| formula | symmetry | system | method | remark | net spin moment of the cell [μB] | largest spin moment on one atom [μB] |
|---|---|---|---|---|---|---|
| orthorhombic PbSnF$_{4}$ | C222$_{1}$ | Sb substitutional on Sn (Sb$_{Sn}$), sublattice concentration 1/4 | DFT (PBEsol) | doubtful | 0.333 | 0.027 |